Simulation summary

| formula | space group | method | shear modulus [GPa] | Young's modulus [GPa] |
|---|---|---|---|---|
| CdCu₂GeTeS₃ | Cm, #8 | r2SCAN+rVV10 | 26 | 71 |
| Ir₃Ho₄ | R-3m, #166 | r2SCAN+D4 | 48 | 128 |
| MnNaRb₂F₆ | I4/mmm, #139 | r2SCAN+U | 27 | 67 |
| Fe₁₅O₁₆ | P1, #1 | r2SCAN+U | 54 | 144 |